* Mo2O7Zn in P2_1: r²SCAN C44 5.6 GPa, C55 12.7 GPa, C66 7.4 GPa, C15 -3.0 GPa, C25 1.6 GPa, C35 -5.7 GPa
* isokite (CaFMgO4P), mobile holes (h⁺): r2SCAN+SOC (remark: The holes are so heavy that they may hop rather than move in bands, which the calculation assumes) S (600 K, doping 1e+18 cm⁻³) 870 μV/K, S (600 K, doping 1e+19 cm⁻³) 672 μV/K, S (600 K, doping 1e+20 cm⁻³) 473 μV/K, S (600 K, doping 1e+21 cm⁻³) 275 μV/K
* BBa3O12P3 in Ibca: r²SCAN mean phonon frequency ⟨ω⟩ for Ba atoms 94 cm-1, mean phonon frequency ⟨ω⟩ for B atoms 863 cm-1, mean phonon frequency ⟨ω⟩ for P atoms 640 cm-1, mean phonon frequency ⟨ω⟩ for O atoms 508 cm-1
* Au3RbSe2 in P-3m1: r2SCAN+rVV10 rms displacement of Rb along c at 298 K 0.224 Å, rms displacement of Rb perpendicular to c at 298 K 0.181 Å, rms displacement of Au along c at 298 K 0.165 Å, rms displacement of Au perpendicular to c at 298 K 0.171 Å, rms displacement of Se along c at 298 K 0.147 Å, rms displacement of Se perpendicular to c at 298 K 0.166 Å